At the DSH level, the neutral Te_{i} defect in Hg2Zn5Te7 (space group I-4m2, no. 119) (28 atoms per supercell) shows a calculated largest gap near EF of 1.398 eV and a calculated E_LUMO − E_HOMO of 1.398 eV.
At the HSE06 level, Ni3Ge2 (space group R-3m, no. 166) shows a calculated electronic band gap of 0.00 eV.
According to WC, Pt4Cu3Al3 (space group P3m1, no. 156) has a calculated electronic band gap of 0.00 eV.
At the r2SCAN level, the neutral Va_{Ni} defect in LuNi4Cd (space group F-43m, no. 216) (24 atoms per supercell) shows an average DOS within approximately ±0.4 eV of the Fermi level of 0.845 states/eV per atom.
According to LDA, the RhPt4Al5(101) surface (space group P4/m, no. 83) (11.3-Å-thick slab) (remark: doubtful: it includes the strain energy of another functional's geometry) has an E_surf of 2.03 J m⁻².
According to SevenNet-l3i5 (machine-learned potential), the Sb_{P} defect (site 1 of 3) in AlB4P3As2 (space group R3m, no. 160) (site fraction 1/12) has a substitution energy of 1.43 eV.
According to PBEsol, Hf3ZrGaSi (space group C2, no. 5) has an average volume per atom of 18.8 Å³/atom.
At the SevenNet-l3i5 (machine-learned potential) level, Al8N4As3P (space group Cm, no. 8) shows an E_form of -0.65 eV atom⁻¹.
According to PBEsol, Sn3TeO4Br2 (space group Amm2, no. 38) has an εs of 62.1.
According to MACE-MPA-0 (machine-learned potential), Pt4NiPd5Cu2 (space group I4/mmm) has a polycrystalline transverse sound velocity of 2.133 km/s and a Debye characteristic temperature from elastic data of 292.1 K.
At the BEEF-vdW level, Hf2N (space group Pnnm) (remark: doubtful: it includes the strain energy of another functional's geometry) shows an E_form of -1.19 eV atom⁻¹.
At the HSEsol+SOC level, the (010) surface plane of tellurium dioxide (TeO2) (space group Fdd2, no. 43) (10.6-Å-thick slab) shows a calculated electronic band gap of 4.38 eV. When bulk TeO2 (α, P41212) is measured, the optical gap is 3.75 eV.
At the MACE-MPA-0 (machine-learned potential) level, the Zr_{Hf} defect (site 2 of 2) in SrHf3As4 (space group P63/mmc, no. 194) (site fraction 1/18) shows a substitution energy of -0.25 eV.
According to PET-OMat-S (machine-learned potential), La4CSe3 (space group P2/c, no. 13) (remark: without LO-TO splitting) has a highest optical phonon frequency at Γ of 289 1/cm.
At the r2SCAN+D3(BJ)-ATM level, the MgV4GaC2(11-20) surface (space group P-6m2, no. 187) (4.4-Å-thick slab) shows an average DOS within approximately ±0.2 eV of the Fermi level of 0.696 states/eV per atom.
At the r2SCAN level, LaBiO2Se (space group P21/m, no. 11) shows a conduction-band effective mass of 0.83 m₀.
According to HSE06, the neutral O_{i} defect in Ag5InF8 (space group I-4, no. 82) (28-site supercell, all Δμ = 0 relative to the elemental phases) (remark: doubtful: it includes the strain energy of another functional's geometry) has a ΔEf of 2.91 eV.
According to PET-MAD-S 1.6 (machine-learned potential), Pt3AuZn2 (space group P4/mmm, no. 123) has an average volume per atom of 15.0 Å³/atom.
According to r2SCAN, a neutral Ta vacancy (site 2 of 2) in Ta2NbW3C6 (space group Cm) (24-atom cell, from the pure elements) has a ΔEf of 6.01 eV.
At the HSE06 level, the CoPt2Ni(110) surface (space group Pmm2, no. 25) (6.5-Å-thick slab) (remark: doubtful: it includes the strain energy of another functional's geometry) shows an E_surf of 1.47 J m⁻².
According to LDA, Pb4Cd2O4BrCl3 (space group P1, no. 1) has a directionally averaged hole effective mass (harmonic mean) of 1.213 m₀.
According to PET-OMat-S (machine-learned potential), Ni5GeAs2 (space group Immm) has a polycrystalline shear modulus in the Voigt-Reuss-Hill approximation of 52.80 GPa, a VRH Young's modulus of 142.3 GPa, a VRH Poisson's ratio of 0.348, a polycrystalline longitudinal elastic wave velocity vl of 5.230 km/s, a polycrystalline transverse sound velocity of 2.528 km/s and a Debye characteristic temperature from elastic data of 360.1 K.
At the LDA level, Mg substituting for Si in orthorhombic SiS2 (space group Ibam) (1 in 12) (remark: doubtful) shows a total magnetization of the cell of 0.252 Bohr magnetons and a maximum local spin moment of 0.027 Bohr magnetons.
According to PBEsol, the (100) surface of TaWMo4 (space group Cmmm) (6.7 Å film) has a workfunction of 4.80 eV.
According to PBEsol, the Np2NSb(11-20) surface (space group R-3m, no. 166) (6.7-Å-thick slab) has a workfunction of 3.25 eV.
At the HSE06 level, the (100) surface of Ru4Ir4Co (space group I4/mmm) (8.0 Å film) shows an average DOS within approximately ±0.2 eV of the Fermi level of 0.667 states/eV per atom, a spin polarization ratio near the Fermi energy of -13.03 % and a maximum local spin moment of 2.257 Bohr magnetons.
According to DD-PBE0, Bi substituting for Pt in Rb2PtTe2 (space group C2/m) (1 in 7) (remark: doubtful) has a calculated largest gap near EF of 0.947 eV.
According to HSE06, the Mg6MnGa2(10-10) surface (space group P-62m, no. 189) (6.9-Å-thick slab) (remark: not the ground state) has a calculated electronic band gap of 0.00 eV.
According to HSE06, the LaSnO(100) surface (space group P4/nmm, no. 129) (6.1-Å-thick slab) (remark: doubtful: it includes the strain energy of another functional's geometry) has an E_surf of 0.62 J m⁻².
At the r2SCAN+SOC level, the (110) surface of SnPtS2Te2 (space group Imm2) (10.8 Å film) shows an electron affinity (EA) of 4.93 eV.
According to PBEsol, Hf2CrN3 (space group Immm) has an average volume per atom of 10.6 Å³/atom.
According to HISS, NaCl-type dysprosium monoselenide has a calculated electronic band gap of 0.00 eV.